Computed values

HSE06 ΔSCF on r²SCAN+rVV10 geometries gives an O atom (in C10H12HfLaO3; bonded to H, Hf and La) of the adsorbed product of the step Hf-O-H* + LaCp3 → Hf-O-La(C5H5)2* + CpH (earlier: HfCl4 binds at O-H and loses Cl as HCl, then H2O replaces the grafted group's Cl with OH, releasing HCl (three times)) on α-cristobalite SiO2(101) with 4.9 single silanols per nm² (coverage 0.61 per nm²) (remark: its lab check passed, but had no case like this; the product may have lower forms) an O 1s core-electron binding energy (CEBE) from the adsorbate-free substrate's vacuum level on a scale anchored to one measured line of 538.18 eV and an O 1s core-level shift with respect to the substrate line of 0.22 eV.
r²SCAN ΔSCF on r²SCAN+rVV10 geometries predicts that a surface O atom (bonded to H and Al, and to In of the adsorbate; level with the adsorbate-free surface's top heavy atom) beside intact adsorbed InMe3 on a-Al$_2$O$_3$ with OH coverage of 7.2 nm⁻² (at a coverage of 0.90/nm²) (remark: its lab check passed, but had no case like this; one small patch, and a learned potential made the glass; the surface is metastable, as it has a lower form; at best metastable, as a reacted form is lower; a bond of the surface opens) has an O 1s core-electron binding energy (CEBE) from the adsorbate-free substrate's vacuum level on a scale anchored to one measured line of 536.92 eV, an O 1s core-level shift with respect to the substrate line of 0.89 eV, an initial-state contribution to the O 1s core-level shift relative to the substrate peak of 0.20 eV and a final-state contribution to the O 1s core-level shift relative to the substrate peak of 0.69 eV.
r²SCAN ΔSCF on r²SCAN+rVV10 geometries gives an O atom (bonded to N, and to Si of the surface) of intact adsorbed Co(CO)3(NO) on bare Si(100), with buckled dimers (p(2×2)) (coverage 0.85 per nm²) (remark: its lab check passed, but had no case like this; less sure, as electrons probably drifted into a level that the hole pulls down) an O 1s core-electron binding energy (CEBE) from the adsorbate-free substrate's vacuum level on a scale anchored to one measured line of 536.37 eV.
PBEsol ΔSCF on r²SCAN+rVV10 geometries gives a surface O atom (bonded to 3 Mo, and to Hf of the adsorbate; 0.1 Å above the adsorbate-free surface's top heavy atom; one of 2 alike) beside reacted Hf(NMe2)4 (split into C6H18HfN3 (on Mo and O) and C2H6N (on Mo)) on Mo(110) surface with a 1/2 ML (2×1) oxygen overlayer in threefold sites (at a coverage of 0.89/nm²) (remark: its lab check passed, but had no case like this; other products may be lower) a binding energy of the O 1s photoemission line (zero at the Fermi level, calibrated using one measured line) of 531.00 eV.
HSE06 ΔSCF on r²SCAN+rVV10 geometries predicts that a surface O atom (bonded to H and Hf, and to Zn of the adsorbate; accepting an H bond from O; level with the adsorbate-free surface's top heavy atom) beside intact adsorbed ZnEt2 on hydroxylated monoclinic HfO$_2$($\bar{1}$11) surface (2.3 terminal OH/nm², 2.3 bridging OH/nm²) (at a coverage of 0.76/nm²) (remark: its lab check passed, but had no case like this) has an O 1s core-electron binding energy (CEBE) from the adsorbate-free substrate's vacuum level on a scale anchored to one measured line of 536.57 eV and an O 1s core-level shift with respect to the substrate line of 1.37 eV.
r²SCAN ΔSCF on r²SCAN+rVV10 geometries predicts that a surface O atom (bonded to 3 Ti; 2.5 Å below the surface's top heavy atom; one of 6 alike) of fluorinated anatase TiO2(101), with 5.2 terminal F and 5.2 bridging F per nm² (remark: its lab check passed, but had no case like this) has an E$_B$(O 1s) (E$_{vac}$ = 0, calibrated to one experimental line) of 537.62 eV, an O 1s core-level shift with respect to the substrate line of 0.28 eV, an initial-state contribution to the O 1s core-level shift relative to the substrate peak of 0.04 eV and a final-state contribution to the O 1s core-level shift relative to the substrate peak of 0.24 eV.
PBEsol ΔSCF on r²SCAN+rVV10 geometries predicts that a surface O atom (bonded to 2 Zr; 0.2 Å below the surface's top heavy atom; one of 4 alike) of fluorinated (001) surface of monoclinic ZrO$_2$ with a bridging F coverage of 7.5 nm⁻² (remark: its lab check passed, but had no case like this) has an E$_B$(O 1s) (E$_{vac}$ = 0, calibrated to one experimental line) of 535.72 eV and an O 1s core-level shift with respect to the substrate line of -0.50 eV.
r²SCAN ΔSCF on r²SCAN+rVV10 geometries gives a surface O atom (bonded to 3 Ru, and to Al of the adsorbate; 0.2 Å above the adsorbate-free surface's top heavy atom) beside reacted AlHMe2 (split into CH4Al (on O and Ru) and CH3 (on Ru)) on Ru(0001) with one hcp-bound O atom per four top-layer Ru atoms (2×2 periodicity) (at a coverage of 0.99/nm²) (remark: its lab check passed, but had no case like this; other products may be lower) a binding energy of the O 1s photoemission line (zero at the Fermi level, calibrated using one measured line) of 530.62 eV.
HSE06 ΔSCF gives the mean line of the regular O atoms inside the amorphous InGaZnO4 in a stack of amorphous HfO2 on amorphous InGaZnO4 (remark: one small model of the interface) an O 1s core level to amorphous InGaZnO$_4$ VBM energy separation (calibrated to one measured peak) of 527.84 eV.
PBEsol ΔSCF on r²SCAN+rVV10 geometries gives a surface O atom (bonded to 3 Zn, and to Ga of the adsorbate; level with the adsorbate-free surface's top heavy atom) beside the adsorbed product of the step O-H* + GaEt3 → O-GaEt2* + C2H6 on hydroxylated wurtzite ZnO(0001) with a bridging OH density of 5.6 × 10¹⁴ cm⁻² (at a coverage of 0.92/nm²) (remark: its lab check passed, but had no case like this; the slab has an unscreened polarization field; the slab's own field lowers the top's lines by roughly 0.2 eV against the substrate's; the product may have lower forms) an O 1s core-electron binding energy (CEBE) from the adsorbate-free substrate's vacuum level on a scale anchored to one measured line of 532.79 eV and an O 1s core-level shift with respect to the substrate line of -0.74 eV.
PBEsol ΔSCF on r²SCAN+rVV10 geometries predicts that an O atom (bonded to W, and to Si of the surface) of intact adsorbed WOCl4 on bare NiSi(010), in the setting Pnma, whose b is the shortest axis (coverage 0.89 per nm²) (remark: its lab check passed, but had no case like this; the thin slab distorts; the surface is metastable, as it has a lower form; at best metastable, as a reacted form is lower) has a binding energy of the O 1s photoemission line (zero at the Fermi level, calibrated using one measured line) of 531.16 eV.
r²SCAN ΔSCF on r²SCAN+rVV10 geometries gives a surface O atom (bonded to 3 Ga; level with the surface's top heavy atom; one of 4 alike) of bare β-Ga2O3(010) (remark: its lab check passed, but had no case like this; the surface is metastable, as it has a lower form) an E$_B$(O 1s) (E$_{vac}$ = 0, calibrated to one experimental line) of 536.66 eV, an O 1s core-level shift with respect to the substrate line of 0.32 eV, an initial-state contribution to the O 1s core-level shift relative to the substrate peak of 0.39 eV and a final-state contribution to the O 1s core-level shift relative to the substrate peak of -0.07 eV.
HSE06 ΔSCF on r²SCAN+rVV10 geometries gives an O atom (in C2H2F3O2; bonded to H and C) of reacted CF3COOH (turned into C2H2F3O2 (with H from the slab, on Si)) on hydrogen-passivated Si$_{0.5}$Ge$_{0.5}$(100)-2×1 surface (one H on each dimer atom) (at a coverage of 0.82/nm²) (remark: one random arrangement of the alloy; other products may be lower) an O 1s core-electron binding energy (CEBE) from the adsorbate-free substrate's vacuum level on a scale anchored to one measured line of 538.02 eV.